[DFT-r2SCAN] (110) VRh4Pt4 surface in I4/mmm, no. 139: E_vac − E_F = 5.14 eV